formula & space group & system & theory & remark & result \\
\hline
(010) monoclinic InGaTe$_3$ surface & Cc, no. 9 & 6.4 Å film & HSE06 & - & calculated band gap 1.42 eV \\
Rh3NiB2 & C2/m & (100) surface, 10.9 Å film & r2SCAN+rVV10 & - & work function 4.88 eV \\
Cs2K2OsO4 & C2/m & - & HSE06 & - & volume 22.4 Å³ per atom \\
Mg2HfO4 & C2/m & (100) surface, 21.1 Å film & HISS+SOC & - & calculated band gap 6.41 eV \\
rhombohedral ordered Mg$_{0.25}$Cd$_{0.75}$S$_{0.5}$Se$_{0.5}$ & R3m, no. 160 & - & HSE03 & - & calculated smallest direct gap 1.647 eV; hole mass (harmonic mean over directions) 0.389 m_e \\
double perovskite Ba$_2$YMoO$_6$ & - & tungsten on the molybdenum site, 1 in 4 & PET-OMAD-S (machine-learned potential) & - & substitution energy -0.73 eV \\
orthorhombic ordered In$_{0.25}$Ga$_{0.75}$P$_{0.75}$As$_{0.25}$ & Amm2, no. 38 & - & r²SCAN & - & lattice constant a 3.966 Å; lattice constant b 7.955 Å; lattice constant c 11.26 Å \\
trigonal Sc$_3$Pd$_2$Cu & P$\bar{3}$m1, no. 164 & hafnium on the scandium site (next to 1 Cu and 7 Pd), 1 in 18 & v2-sregTM & - & density of states within about 0.4 eV of the Fermi level 0.753 states/eV per atom \\
trigonal TiMoSeTe$_3$ & P3m1, no. 156 & neutral vacant tellurium site (site 2 of 6), 36-atom cell & TM & doubtful: the cell, or its vacuum, may be too small for this result & density of states within about 0.4 eV of the Fermi level 0.349 states/eV per atom \\
triclinic BaHfSe$_3$ & P$\bar{1}$, no. 2 & - & PBEsol & - & formation energy -1.63 eV per atom \\
tetragonal YC2 & I4/mmm & F substituting for C, 1 in 16 & PBEsol & - & substitution energy -2.05 eV \\
orthorhombic Cu$_2$ZnSiS$_4$ & Pmn2$_1$, no. 31 & titanium on the silicon site, 1 in 4 & MACE-MPA-0 (machine-learned potential) & - & substitution energy -1.55 eV \\
SiBi3O7 & P63 & neutral Si vacancy, 44-atom cell & HSE06 & - & density of states within about 0.4 eV of the Fermi level 0.002 states/eV per atom \\
tetragonal ordered TaMo$_{0.75}$W$_{0.25}$N & I4mm, no. 107 & - & PET-OMat-S (machine-learned potential) & - & transverse speed of sound in a polycrystal 3.384 km/s; elastic Debye temperature 482.9 K \\
L12 Pt3Ag & Pm-3m & Ta substituting for Pt, 1 in 24 & r²SCAN & - & density of states within about 0.4 eV of the Fermi level 0.694 states/eV per atom \\
CsCl-type RuSi & Pm-3m & Pb substituting for Ru, 6.25% Pb & r²SCAN & - & lattice constant a 2.954 Å; mean distance from the doped site to its 8 nearest neighbours 2.725 Å; change in volume per atom 4.409 % \\
KLiZnO2 & C2/m & (100) surface, 9.3 Å film & HISS & - & ionization potential 4.25 eV \\
TaCu2 & P6/mmm & (11-20) surface, 10.5 Å film & HSE06 & - & density of states within about 0.2 eV of the Fermi level 0.600 states/eV per atom \\
(010) orthorhombic Sc$_6$Au$_5$Ag surface & Cmmm, no. 65 & 21.5 Å film & r²SCAN & - & mean distance to the nearest neighbour 2.842 Å; distance between the film's outermost nuclei 19.43 Å; shortest distance between two atoms 2.764 Å \\
hexagonal LaPt$_4$Pd & P$\bar{6}$m2, no. 187 & lithium on the palladium site, 1 in 6 & PBEsol & - & substitution energy -0.35 eV \\
tetragonal CrRh$_6$Sn & P4/mmm, no. 123 & neutral interstitial carbon, 32-atom cell, from the pure elements & MACE-MPA-0 (machine-learned potential) & - & formation energy 0.53 eV \\
orthorhombic Sc$_3$Te$_4$ & Cmmm, no. 65 & - & r²SCAN & - & density of states within about 0.4 eV of the Fermi level 0.406 states/eV per atom \\
monoclinic K$_3$AgAu$_2$As$_2$ & C2/m, no. 12 & - & HSE06 & - & mean distance from Au to its 2 nearest neighbours 2.506 Å; mean distance from Ag to its 2 nearest neighbours 2.555 Å \\
rhombohedral SrPdZnGa & R3m, no. 160 & hafnium on the strontium site, 1 in 8 & HSE06 & - & substitution energy 1.74 eV \\